First-principles data

crystal; space group; case; method; DOS within ~0.4 eV of EF [states/eV per atom]
Sr5Pd2Ag; Fmmm; neutral N interstitial, 32 atoms per supercell; r2SCAN+D3(BJ)-ATM; 0.530